First-principles data

[DFT (r2SCAN)] SnZr₃CGe₃ [P3m1]: density of states within about 0.2 eV of the Fermi level = 0.467 states/eV per atom
[hybrid DFT (HSE06)] Lu₂RuNi₃ [R3̄m]: density of states within about 0.2 eV of the Fermi level = 0.691 states/eV per atom, shear modulus (Hill average) = 41.48 GPa, Young's modulus (Hill average) = 113.6 GPa, elastic constant C11 = 210.7 GPa, elastic constant C12 = 116.7 GPa, elastic constant C13 = 114.5 GPa
[DFT (PBEsol)] Ba2AgAu4Bi3 [P-4m2]: density of states within about 0.2 eV of the Fermi level = 0.304 states/eV per atom
[rVV10] Zr₂S₃Te [Pm]: density of states within about 0.2 eV of the Fermi level = 0.110 states/eV per atom, shear modulus (Hill average) = 19.06 GPa, Young's modulus (Hill average) = 47.62 GPa, Poisson's ratio (Hill average) = 0.249